According to PBEsol, the band of the Hf-Cl stretch of Cl bonded to Hf (2 modes per cell) at the reacting site after the step O-H* + HfCl4 → O-HfCl3* + HCl on SiO2(101) (α-cristobalite) terminated by 2.4 OH and 2.4 trimethylsilyloxy groups per nm² (1.6 nm² surface cell) (remark: not checked against measurements; one of several forms of this termination; the product may have lower forms; less sure, as it couples to atoms that were held) has an IR intensity per cell with the field normal to the surface of 2.4 km/mol.